Crystal; Space group; Case; Functional; Distance from boron to the furthest atom in its first coordination sphere [Å]; Mean lateral strain ε_lat [%]
orthorhombic FeCoB; Pbcm; +1.5% strain applied along the [001] axis; DFT (PBE); 2.178; -0.438